Calculated properties

vdW-DF-cx predicts that Ti3Pt (space group Pm-3n) has a density of states within about 0.4 eV of the Fermi level of 1.220 states/eV per atom.

r²SCAN predicts that a neutral Zn-on-La antisite (Zn_La) in Al3 Ga1 La2 Zn4 (space group P-4m2) (30-atom supercell) has a density of states within about 0.4 eV of the Fermi level of 0.309 states/eV per atom.

PBEsol gives Cd replacing Pd (Cd_Pd) in Pd2 Si2 U1 (space group Fmmm) (substitution level 1/12) a density of states within about 0.4 eV of the Fermi level of 1.444 states/eV per atom, a net spin moment of the cell of 0.000 μB and a largest spin moment on one atom of 1.929 μB.

r²SCAN predicts that a neutral Y-on-Bi antisite (Y_Bi) in Bi3 Y4 (space group I-43d) (28-atom supercell) has a density of states within about 0.4 eV of the Fermi level of 0.903 states/eV per atom.

HSE06 predicts that In replacing Ga (In_Ga) in Au1 Ga2 La1 (space group R-3m) (substitution level 1/16) has a density of states within about 0.4 eV of the Fermi level of 0.374 states/eV per atom.

PBEsol predicts that a neutral vacant Ga site (Va_Ga) (4-fold site) in Cu1 Ga3 La2 Zn4 (space group P-4m2) (30-atom supercell) has a density of states within about 0.4 eV of the Fermi level of 0.520 states/eV per atom.

HSE06 gives In2 Mg6 Sr1 (space group P4/mmm) a density of states within about 0.4 eV of the Fermi level of 0.330 states/eV per atom.

rev-vdW-DF2 gives As replacing Si (As_Si) in Sc4 Si3 (space group I-43d) (substitution level 1/12) a density of states within about 0.4 eV of the Fermi level of 0.604 states/eV per atom.

PBEsol predicts that a neutral vacant C site (Va_C) (next to 3 Cr and 3 V) in C5 Cr1 Ti2 V2 (space group R3m) (40-atom supercell) (remark: doubtful: the cells may differ in a second way, such as a distortion that only some of them made, so their differences needn't come from the stated change) has a density of states within about 0.4 eV of the Fermi level of 0.422 states/eV per atom, a spin polarisation near the Fermi level of 7.75 % and a net spin moment of the cell of 0.752 μB.

PBEsol gives C2 Co1 Fe3 Mn2 Sc2 (space group Fmmm) a density of states within about 0.4 eV of the Fermi level of 0.992 states/eV per atom, a spin polarisation near the Fermi level of -27.19 %, a largest spin moment on one atom of 1.408 μB, a magnetocrystalline anisotropy (positive for an easy axis) of -0.100 meV/atom, a magnetocrystalline anisotropy per volume (positive for an easy axis) of -1.457 MJ/m³ and an orbital moment of the most magnetic element of 0.036 μB.

HSE06 gives a neutral Ni-on-Si antisite (Ni_Si) (site 7 of 8) in Ni1 Pt1 Si8 Ti6 (space group Pm) (32-atom supercell) a density of states within about 0.4 eV of the Fermi level of 0.406 states/eV per atom.

LDA predicts that a neutral Li interstitial (Li_i) in O6 Ta1 Ti1 V2 (space group R3) (40-atom supercell) has a density of states within about 0.4 eV of the Fermi level of 0.549 states/eV per atom, a spin polarisation near the Fermi level of 29.83 %, a net spin moment of the cell of 15.75 μB and a largest spin moment on one atom of 1.869 μB.